{"compound": "tetragonal Ag15BiIn4", "space_group": "#123", "system": "neutral missing silver atom (VAg) (site 3 of 6), 40-atom supercell", "method": "r2SCAN", "electronic density of states near the Fermi level (within about 0.4 eV) [states/eV per atom]": 0.306}
{"compound": "monoclinic S4SnTa", "space_group": "#12", "method": "HSE12", "electronic density of states near the Fermi level (within about 0.4 eV) [states/eV per atom]": 0.250}
{"compound": "trigonal Al3FeLa3Si2", "space_group": "#157", "method": "r2SCAN-L", "electronic density of states near the Fermi level (within about 0.4 eV) [states/eV per atom]": 0.548}
{"compound": "BaAg12", "space_group": "C2/m", "system": "neutral Ag vacancy (site 1 of 3), 26-atom cell", "method": "BEEF-vdW", "electronic density of states near the Fermi level (within about 0.4 eV) [states/eV per atom]": 0.285}
{"compound": "tetragonal GaHf4Zn", "space_group": "#124", "system": "silicon atom occupying a gallium lattice site (SiGa), site fraction 1/4", "method": "AM05", "electronic density of states near the Fermi level (within about 0.4 eV) [states/eV per atom]": 1.062}
{"compound": "tetragonal AlCo4Fe3", "space_group": "#123", "system": "ruthenium atom occupying a cobalt lattice site (RuCo), site fraction 1/16", "method": "SOGGA", "electronic density of states near the Fermi level (within about 0.4 eV) [states/eV per atom]": 0.699, "spin polarisation of the electronic states near the Fermi level [%]": -42.07, "max. atomic spin moment ms [μ_B]": 2.772}
{"compound": "rhombohedral Al2AsSb", "space_group": "#166", "method": "MS1", "electronic density of states near the Fermi level (within about 0.4 eV) [states/eV per atom]": 0.340}
{"compound": "La2Cu2P3", "space_group": "P-1", "method": "r2SCAN+SOC", "electronic density of states near the Fermi level (within about 0.4 eV) [states/eV per atom]": 0.118}
{"compound": "hexagonal Co3Si", "space_group": "#194", "system": "silver atom occupying a silicon lattice site (AgSi), site fraction 1/6", "method": "AM05", "remark": "doubtful: the cells may be in different spin or electronic states, so their differences needn't come from the stated change", "electronic density of states near the Fermi level (within about 0.4 eV) [states/eV per atom]": 1.328}
{"compound": "tetragonal B2GaMg2Rh5", "space_group": "#127", "system": "zinc atom occupying a gallium lattice site (ZnGa), site fraction 1/4", "method": "r2SCAN+D3(BJ)-ATM", "electronic density of states near the Fermi level (within about 0.4 eV) [states/eV per atom]": 0.280}
{"compound": "orthorhombic Al2Pt5Y", "space_group": "#69", "method": "PBEsol", "electronic density of states near the Fermi level (within about 0.4 eV) [states/eV per atom]": 0.234}
{"compound": "rhombohedral GeMo3Nb3Sn", "space_group": "#146", "system": "antimony atom occupying a tin lattice site (SbSn), site fraction 1/4", "method": "r2SCAN+SOC", "electronic density of states near the Fermi level (within about 0.4 eV) [states/eV per atom]": 0.422}
{"compound": "monoclinic Pt2S2SeTe", "space_group": "#8", "system": "neutral antisite selenium on the tellurium sublattice (SeTe) (site 2 of 2), 36-atom supercell", "method": "LDA", "electronic density of states near the Fermi level (within about 0.4 eV) [states/eV per atom]": 0.231}
{"compound": "TaW8Mo3", "space_group": "C2/m", "system": "neutral Ta-on-Mo antisite (next to 2 Mo and 6 W), 36-atom cell", "method": "GAM", "electronic density of states near the Fermi level (within about 0.4 eV) [states/eV per atom]": 0.408}
{"compound": "tetragonal MgSn3", "space_group": "#139", "method": "AM05", "electronic density of states near the Fermi level (within about 0.4 eV) [states/eV per atom]": 0.499}
{"compound": "monoclinic In2NTi2", "space_group": "#12", "method": "SOGGA11", "electronic density of states near the Fermi level (within about 0.4 eV) [states/eV per atom]": 0.549}
{"compound": "RhIn5", "space_group": "I4/mcm", "method": "r2SCAN-L", "electronic density of states near the Fermi level (within about 0.4 eV) [states/eV per atom]": 0.409}
{"compound": "Sc4BiAs2", "space_group": "P21/m", "system": "Pb substituting for Bi, 1 in 4", "method": "HSE06", "electronic density of states near the Fermi level (within about 0.4 eV) [states/eV per atom]": 0.431}
{"compound": "trigonal In2PSb", "space_group": "#164", "system": "neutral antisite indium on the phosphorus sublattice (InP) (site 2 of 2), 36-atom supercell", "method": "v2-sregTM", "electronic density of states near the Fermi level (within about 0.4 eV) [states/eV per atom]": 0.441}
{"compound": "Ti2Ir2In", "space_group": "P4/mbm", "system": "neutral Ti vacancy, 30-atom cell", "method": "HSEsol", "electronic density of states near the Fermi level (within about 0.4 eV) [states/eV per atom]": 0.524}
{"compound": "rhombohedral Pd3SSeTl2", "space_group": "#160", "method": "r2SCAN", "electronic density of states near the Fermi level (within about 0.4 eV) [states/eV per atom]": 0.522, "Voigt–Reuss–Hill shear modulus [GPa]": 16.01, "aggregate Young's modulus Y (VRH) [GPa]": 43.95, "enthalpy of mixing ΔH_mix from the R-3m end members Pd3Tl2Se2 and Pd3Tl2S2 [meV atom⁻¹]": 1.360, "Poisson's ratio νH in the Hill approximation": 0.373, "polycrystalline P-wave velocity [km s⁻¹]": 2.866}
{"compound": "trigonal Ga2LaNi2Sc", "space_group": "#164", "system": "neutral antisite gallium on the scandium sublattice (GaSc), 24-atom supercell", "method": "PBEsol", "electronic density of states near the Fermi level (within about 0.4 eV) [states/eV per atom]": 0.755}
{"compound": "orthorhombic Au3Zr", "space_group": "#59", "system": "neutral gold self-interstitial (Au_i), 32-atom supercell", "method": "r2SCAN", "electronic density of states near the Fermi level (within about 0.4 eV) [states/eV per atom]": 0.387}
{"compound": "Ti8Al3", "space_group": "C2/m", "system": "Ga substituting for Al (next to 12 Ti), 1 in 9", "method": "BEEF-vdW", "electronic density of states near the Fermi level (within about 0.4 eV) [states/eV per atom]": 1.106}
{"compound": "cubic Pd16Se7", "space_group": "#217", "method": "r2SCAN", "electronic density of states near the Fermi level (within about 0.4 eV) [states/eV per atom]": 0.567}
{"compound": "orthorhombic La5OSi3", "space_group": "#69", "method": "HSE12s", "electronic density of states near the Fermi level (within about 0.4 eV) [states/eV per atom]": 0.684}
{"compound": "hexagonal B6HfZr2", "space_group": "#191", "method": "HSE06", "electronic density of states near the Fermi level (within about 0.4 eV) [states/eV per atom]": 0.082}
{"compound": "monoclinic Se3Sn3Te", "space_group": "#11", "method": "r2SCAN", "electronic density of states near the Fermi level (within about 0.4 eV) [states/eV per atom]": 0.349}
{"compound": "trigonal PtTe4Ti", "space_group": "#164", "method": "rev-vdW-DF2", "electronic density of states near the Fermi level (within about 0.4 eV) [states/eV per atom]": 0.517}
{"compound": "CrFe2AlB4", "space_group": "Pmmm", "system": "Ga substituting for Al, 1 in 4", "method": "HSE06", "electronic density of states near the Fermi level (within about 0.4 eV) [states/eV per atom]": 0.198, "spin polarisation of the electronic states near the Fermi level [%]": -14.04, "net spin magnetisation per cell [μ_B]": 19.96, "max. atomic spin moment ms [μ_B]": 2.002}
{"compound": "monoclinic BaRh2Si2", "space_group": "#14", "system": "cobalt atom occupying a rhodium lattice site (CoRh) (site 2 of 2), x_Co = 6.25%", "method": "HSE06", "electronic density of states near the Fermi level (within about 0.4 eV) [states/eV per atom]": 0.244}
{"compound": "tetragonal AgAuZr6", "space_group": "#139", "system": "neutral missing zirconium atom (VZr) (next to 12 Zr), 32-atom supercell", "method": "PBEsol", "electronic density of states near the Fermi level (within about 0.4 eV) [states/eV per atom]": 0.943}